Compound	Space group	Functional	Bulk modulus B [GPa]
Pb₂SnS₃	P3̄m1, #164	SevenNet-0 (machine-learned potential)	50